Calculated properties

compound & symmetry & case & theory & remark & result \\
\hline
tetragonal InNb & I4/mmm & - & DFT-r2SCAN & doubtful: the cell's symmetry or starting geometry may have kept it from a lower structure & density of states within about 0.4 eV of the Fermi energy 0.596 states/eV per atom \\
Ta2NbWC3 & R3m & neutral W-on-Ta antisite (3-fold site), 28-atom cell & r2SCAN+SOC & - & density of states within about 0.4 eV of the Fermi energy 0.359 states/eV per atom \\
rhombohedral BaCu$_2$Ni & R3m & neutral Cu on the Ni site (Cu$_{\mathrm{Ni}}$), 32-atom cell & SOGGA & - & density of states within about 0.4 eV of the Fermi energy 0.590 states/eV per atom \\
tetragonal BiPd$_6$Ti & P4/mmm & neutral vacant Pd site (Va$_{\mathrm{Pd}}$) (next to 2 Bi, 8 Pd and 2 Ti), 32-atom cell & rev-vdW-DF2 & - & density of states within about 0.4 eV of the Fermi energy 0.558 states/eV per atom \\
orthorhombic As$_4$Ca$_2$Ni$_3$Ti & C222 & P-for-As substitution (P$_{\mathrm{As}}$) (site 2 of 3), 1 in 12 & DFT-r2SCAN & - & density of states within about 0.4 eV of the Fermi energy 0.452 states/eV per atom \\
rhombohedral ordered YAs$_{0.5}$Sb$_{0.5}$ & R-3m & - & DFT-HSE06 & - & density of states within about 0.4 eV of the Fermi energy 0.098 states/eV per atom \\
triclinic Sb$_2$Se$_4$V & P-1 & W-for-vanadium substitution (W$_{\mathrm{V}}$) (site 1 of 2), 1 in 4 & vdW-DF-C09 & doubtful: the run may have ended in a false, metastable or unconverged electronic or spin state & density of states within about 0.4 eV of the Fermi energy 0.610 states/eV per atom; spin polarization near the Fermi level 44.10 %; net μ$_{spin}$ per cell 8.528 μ_B \\
hexagonal Ge$_3$Ta$_3$Ti$_2$ & P6$_3$/mcm & - & DFT-r2SCAN & doubtful: a reported test of magnetic order or of stability may not show what is said of it & density of states within about 0.4 eV of the Fermi energy 0.724 states/eV per atom \\
SrNbIr & P4/nmm & W substituting for Nb, 1 in 8 & DFT-PBEsol & - & density of states within about 0.4 eV of the Fermi energy 0.785 states/eV per atom \\
NiAs-type AuSn & - & - & MS0 & - & density of states within about 0.4 eV of the Fermi energy 0.310 states/eV per atom \\
orthorhombic Fe$_2$Ga$_3$Mn & Cmmm & Ru-for-Fe substitution (Ru$_{\mathrm{Fe}}$), 1 in 12 & DFT-HSE06 & - & density of states within about 0.4 eV of the Fermi energy 0.250 states/eV per atom; spin polarization near the Fermi level -3.09 %; net μ$_{spin}$ per cell 1.309 μ_B; highest spin magnetic moment among all atomic sites 3.906 μ_B \\
CoPtO4 & I41md & Cu substituting for Co, 1 in 4 & mBEEF & - & density of states within about 0.4 eV of the Fermi energy 0.440 states/eV per atom; spin polarization near the Fermi level -36.07 %; net μ$_{spin}$ per cell 9.346 μ_B; highest spin magnetic moment among all atomic sites 2.493 μ_B \\
hexagonal CN$_5$Nb$_4$Ta$_2$ & P-6m2 & Sb-for-N substitution (Sb$_{\mathrm{N}}$) (site 1 of 3), 1 in 20 & DFT-r2SCAN & - & density of states within about 0.4 eV of the Fermi energy 0.286 states/eV per atom \\
tetragonal LaMgSb$_2$ & P4/nmm & neutral Mg on the Sb site (Mg$_{\mathrm{Sb}}$) (8-fold site), 32-atom cell & HSEsol & - & density of states within about 0.4 eV of the Fermi energy 0.424 states/eV per atom \\
tetragonal Ca$_2$Ni$_3$P$_4$ & P-4m2 & neutral Ni on the P site (Ni$_{\mathrm{P}}$) (5-fold site), 36-atom cell & DFT (LDA) & - & density of states within about 0.4 eV of the Fermi energy 0.552 states/eV per atom \\
Ir4CuAl2Ga & Fmm2 & - & HISS & - & density of states within about 0.4 eV of the Fermi energy 0.202 states/eV per atom \\
ZrTi2N3 & I4/mmm & neutral Ti vacancy, 30-atom cell & vdW-DF2 & - & density of states within about 0.4 eV of the Fermi energy 0.311 states/eV per atom \\
tetragonal CuFePd$_2$ & P4/mmm & neutral interstitial O (O$_{\mathrm{i}}$), 32-atom cell & SOGGA11 & - & density of states within about 0.4 eV of the Fermi energy 0.722 states/eV per atom; spin polarization near the Fermi level -39.25 %; net μ$_{spin}$ per cell 27.56 μ_B; highest spin magnetic moment among all atomic sites 2.886 μ_B \\
rhombohedral Sb & R-3m & Y substituting for Sb, 6.25% Y & DFT-PBEsol & - & density of states within about 0.4 eV of the Fermi energy 0.227 states/eV per atom \\
CrB-type BMn & - & Co-for-Mn substitution (Co$_{\mathrm{Mn}}$), 1 in 12 & r2SCAN+rVV10 & - & density of states within about 0.4 eV of the Fermi energy 0.371 states/eV per atom; spin polarization near the Fermi level -0.53 %; net μ$_{spin}$ per cell 24.83 μ_B; highest spin magnetic moment among all atomic sites 2.401 μ_B \\
tetragonal CrHfN$_4$Zr$_2$ & I-4m2 & - & BLYP & - & density of states within about 0.4 eV of the Fermi energy 0.397 states/eV per atom; spin polarization near the Fermi level 25.74 %; highest spin magnetic moment among all atomic sites 2.791 μ_B \\
orthorhombic Ge$_6$Nb$_2$Ti & C222 & neutral vacant Nb site (Va$_{\mathrm{Nb}}$), 36-atom cell & DFT-HSE06 & - & density of states within about 0.4 eV of the Fermi energy 0.283 states/eV per atom \\
tetragonal LaNNi & P4$_2$/mmc & O-for-N substitution (O$_{\mathrm{N}}$), 1 in 8 & HSE12s & - & density of states within about 0.4 eV of the Fermi energy 0.178 states/eV per atom \\
cubic AuNi$_4$S$_8$ & F-43m & - & TM & - & density of states within about 0.4 eV of the Fermi energy 0.546 states/eV per atom \\
tetragonal HfN$_4$Ti$_2$Zr & P4/mmm & - & DFT-PBEsol & - & density of states within about 0.4 eV of the Fermi energy 0.423 states/eV per atom \\
monoclinic AsBi$_6$Sb$_2$Sn$_3$ & C2/m & - & DFT-PBEsol & - & density of states within about 0.4 eV of the Fermi energy 0.540 states/eV per atom \\
trigonal Ge$_2$Nb & P3$_2$12 & vanadium-for-Nb substitution, 1 in 9 & r2SCAN+SOC & - & density of states within about 0.4 eV of the Fermi energy 0.350 states/eV per atom \\
LaRhSn & P31m & Bi substituting for Sn, 1 in 9 & DFT-PBEsol & - & density of states within about 0.4 eV of the Fermi energy 0.601 states/eV per atom \\
tetragonal ordered Ta$_{0.5}$Nb$_{0.5}$C & P4/mmm & - & DFT-PBEsol & - & density of states within about 0.4 eV of the Fermi energy 0.335 states/eV per atom; mixing energy relative to NbC and TaC in the Fm-3m structure -2.113 meV atom⁻¹ \\
hexagonal Al$_3$FeSi$_2$Zr$_3$ & P-62m & Hf-for-Zr substitution (Hf$_{\mathrm{Zr}}$), 16.7% Hf & r2SCAN-L & - & density of states within about 0.4 eV of the Fermi energy 0.619 states/eV per atom \\
tetragonal Hf$_2$NTaTi & P4/mmm & neutral Ti on the Ta site (Ti$_{\mathrm{Ta}}$), 30-atom cell & DFT-r2SCAN & - & density of states within about 0.4 eV of the Fermi energy 0.702 states/eV per atom \\
ScHfZr6 & Amm2 & - & r2SCAN+D3(BJ)-ATM & - & density of states within about 0.4 eV of the Fermi energy 0.858 states/eV per atom \\